First-principles data

DFT-r2SCAN gives P vacancy at the In-type core of a perfect 60-degree dislocation in InP (indium phosphide) (F-43m, no. 216) (Burgers vector 1/2⟨110⟩, line along ⟨110⟩, glide plane (111), core structure: glide set, with a 5/7 ring and a single period, one defect per 16.7 Å of line) (remark: this method missed its lab check in Si; includes the potential of a charged line, which depends on the cell) a binding energy to the dislocation (positive = attractive) at a Fermi level 0.22 eV above the VBM of 1.04 eV and a binding energy to the dislocation (positive = attractive) at a Fermi level 0.89 eV above the VBM of 1.69 eV.
HSE06 on r²SCAN geometries gives Si_P substitutional defect in the P core of a 60° full dislocation in GaP (gallium phosphide) (F-43m, no. 216) (Burgers vector 1/2⟨110⟩, line along ⟨110⟩, glide plane (111), core structure: glide set, with a 5/7 ring and a single period, one defect per 15.4 Å of line) (remark: the same calculation in r2SCAN missed its lab check in Si; includes the potential of a charged line, which depends on the cell) a binding energy to the dislocation (positive = attractive) for a mid-gap Fermi level, charge state +1 at the core and -1 in the bulk of 1.07 eV and a defect–dislocation interaction energy at defect charge q = -1, with attraction counted as positive of 0.35 eV.
r²SCAN on PBEsol geometries gives tungsten replacing aluminum at the 60-degree (1/2)⟨110⟩ dislocation in Al (Fm-3m, no. 225) (1/2⟨110⟩(111) slip system, dislocation line along ⟨110⟩, one defect every 8.5 Å along the dislocation) (remark: this method missed its lab check; only the best place tried, as it's hardly bound or is repelled) a defect–dislocation binding energy, positive for attraction of -0.01 eV.
HSE06 on r²SCAN geometries predicts that Ni on Ga's site at the As core of the perfect 60° dislocation in GaAs (F-43m) (Burgers vector 1/2⟨110⟩, line along ⟨110⟩, glide plane (111), core structure: glide set, with a 5/7 ring and a single period, one defect per 16.0 Å of line) (remark: the same calculation in r2SCAN missed its lab check in Si; includes the potential of a charged line, which depends on the cell) has a binding energy to the dislocation (positive = attractive) at a Fermi level 0.17 eV above the VBM of 1.46 eV and a binding energy to the dislocation (positive = attractive) at a Fermi level 1.08 eV above the VBM of 0.42 eV.
RPBE on PBEsol geometries predicts that Nb-site Zn impurity at the screw dislocation (b = 1/2⟨111⟩) in Nb (Im-3m, no. 229) (b = 1/2⟨111⟩, line direction ⟨111⟩, defect spacing of 8.5 Å along the line) (remark: the same calculation in r2SCAN missed its lab check in other metals) has a defect–dislocation binding energy, positive for attraction of 0.12 eV.
HSE06 on r²SCAN geometries gives scandium on the silicon sublattice at the Si-core 30° Shockley partial dislocation in CSi (F-43m, no. 216) (Burgers vector 1/6⟨112⟩, line along ⟨110⟩, glide plane (111), core structure: glide set, with its core atoms paired along the line, one defect per 12.3 Å of line) (remark: the same calculation in r2SCAN missed its lab check in Si) a binding energy to the dislocation (positive = attractive) at a Fermi level 0.77 eV above the VBM of 2.48 eV and a binding energy to the dislocation (positive = attractive) at a Fermi level 2.23 eV above the VBM of 1.17 eV.
r²SCAN on PBEsol geometries predicts that Cr on W's site at the 1/2⟨111⟩ 71° mixed dislocation in W (Im-3m) (Burgers vector 1/2⟨111⟩, line along ⟨111⟩, glide plane (110), one defect per 8.2 Å of line) (remark: this method missed its lab check) has a defect–dislocation binding energy, positive for attraction of 0.93 eV.
HSE06 on r²SCAN geometries gives Mn_Al at the As core of the 30° Shockley partial dislocation in AlAs (aluminum arsenide) (F-43m, no. 216) (Burgers vector 1/6⟨112⟩, line along ⟨110⟩, glide plane (111), core structure: glide set, with its core atoms paired along the line, one defect per 16.1 Å of line) (remark: the same calculation in r2SCAN missed its lab check in Si; includes the potential of a charged line, which depends on the cell) a binding energy to the dislocation (positive = attractive) at a Fermi level 0.68 eV above the VBM of 0.56 eV and a binding energy to the dislocation (positive = attractive) at a Fermi level 1.34 eV above the VBM of 0.56 eV.
dielectric-dependent r²SCAN hybrid on r²SCAN geometries gives nitrogen on the sulfur sublattice at the S-core 30° Shockley partial dislocation in ZnS (zinc sulfide) (F-43m, no. 216) (Burgers vector 1/6⟨112⟩, line along ⟨110⟩, glide plane (111), core structure: glide set, unreconstructed, one defect per 15.2 Å of line) (remark: the same calculation in r2SCAN missed its lab check in Si; only the best place tried, as it's hardly bound or is repelled; includes the potential of a charged line, which depends on the cell) a binding energy to the dislocation (positive = attractive) for a mid-gap Fermi level, charge state +1 at the core and -1 in the bulk of -0.13 eV.
DFT-PBEsol gives Bi on Mo's site at the ⟨100⟩ edge dislocation in Mo (Im-3m) (Burgers vector ⟨100⟩, line along ⟨011⟩, glide plane (011), one defect per 8.9 Å of line) (remark: the same calculation in r2SCAN missed its lab check in other metals) a defect–dislocation binding energy, positive for attraction of 2.39 eV.
DFT-r2SCAN gives Na substituting for Cd at an undissociated screw dislocation in CdTe (cadmium telluride) (F-43m, no. 216) (Burgers vector 1/2⟨110⟩, line along ⟨110⟩, core structure: shuffle set, in the middle of a six-membered ring, one defect per 18.5 Å of line) (remark: this method missed its lab check in Si) a binding energy to the dislocation (positive = attractive) at a Fermi level 0.12 eV above the VBM of 0.88 eV and a binding energy to the dislocation (positive = attractive) at a Fermi level 1.07 eV above the VBM of 0.58 eV.
HSE06 on r²SCAN geometries predicts that Au interstitial at the interstitial-type Frank partial dislocation in Si (Fd-3m, no. 227) (Burgers vector 1/3⟨111⟩, line along ⟨110⟩, fault plane (111), core structure: 5/7 ring, with every atom fourfold, one defect per 15.4 Å of line) (remark: the same calculation in r2SCAN missed its lab check) has a binding energy to the dislocation (positive = attractive) at a Fermi level 0.19 eV above the VBM of 1.98 eV and a binding energy to the dislocation (positive = attractive) at a Fermi level 0.8 eV above the VBM of 2.20 eV.
HSE06 on r²SCAN geometries gives H_i at the Sb-terminated core of the 90° Shockley partial in GaSb (gallium antimonide) (F-43m, no. 216) (Burgers vector 1/6⟨112⟩, line along ⟨110⟩, glide plane (111), core structure: glide set, with the double-period reconstruction, one defect per 17.3 Å of line) (remark: the same calculation in r2SCAN missed its lab check in Si; includes the potential of a charged line, which depends on the cell; an electronic state is unsure) a binding energy to the dislocation (positive = attractive) for a mid-gap Fermi level, charge state -1 at the core and +1 in the bulk of 0.99 eV and a defect–dislocation interaction energy at defect charge q = -1, with attraction counted as positive of 1.20 eV.
DFT-r2SCAN predicts that In on Ge's site at the perfect screw dislocation in Ge (Fd-3m) (Burgers vector 1/2⟨110⟩, line along ⟨110⟩, core structure: glide set, reconstructed with a double period, one defect per 16.1 Å of line) (remark: this method missed its lab check in Si; the clean core has a lower form, which was corrected for; the clean dislocation would itself be charged) has a defect–dislocation interaction energy at defect charge q = -1, with attraction counted as positive of 0.37 eV.
DFT-r2SCAN predicts that silicon on the phosphorus sublattice at the P-core 30° Shockley partial dislocation in AlP (aluminum phosphide) (F-43m, no. 216) (Burgers vector 1/6⟨112⟩, line along ⟨110⟩, glide plane (111), core structure: glide set, with its core atoms paired along the line, one defect per 15.5 Å of line) (remark: this method missed its lab check in Si; includes the potential of a charged line, which depends on the cell) has a binding energy to the dislocation (positive = attractive) at a Fermi level 1.04 eV above the VBM of 1.15 eV and a binding energy to the dislocation (positive = attractive) at a Fermi level 1.38 eV above the VBM of 1.15 eV.
RPBE on PBEsol geometries gives Pd solute substituting for Ag at the edge dislocation with Burgers vector 1/2⟨110⟩ in Ag (Fm-3m, no. 225) (1/2⟨110⟩(111) slip system, dislocation line along ⟨112⟩, one defect every 9.9 Å along the dislocation) (remark: the same calculation in r2SCAN missed its lab check) a defect–dislocation binding energy, positive for attraction of 0.03 eV.